α-cristobalite SiO2(101) with 4.9 single silanols per nm², reaction O-AlMeCl* + H2O → O-AlCl(OH)* + CH4 (co-reactant's ligand exchange; following O-H* + AlMe2Cl → O-AlMeCl* + CH4; the grafted Al is bonded to one O and one OH of the surface), 1.63 nm² cell | rev-vdW-DF2//r2SCAN+rVV10 (remark: not checked against measurements) | E_ads before reaction (negative = bound): -1.02 eV | reaction energy ΔE, separated reactants → separated products: -1.37 eV | reaction energy for the lowest-energy site found, between separated reactants and separated products: -1.57 eV | energy change from separated reactants to products still adsorbed on the surface: -1.51 eV | energy cost of desorbing the gaseous product from the surface: 0.14 eV
Si(100)-(2×1), with one H on each dimer atom, etch step (*Si)2(*SiH)SiH + HCl(g) → (*Si)(*SiH)SiHCl + *SiH (HCl breaking the Si-Si back bond; doped with As; As in place of a subsurface Si, two bonds from the site), 1.18 nm² cell | r2SCAN+rVV10 (remark: not checked against measurements; a state is metallic, and so sensitive to the k-mesh) | adsorption energy E_ads before reaction (negative = exothermic): -0.17 eV | reaction energy from separated reactants to product at the most favorable site found: -0.18 eV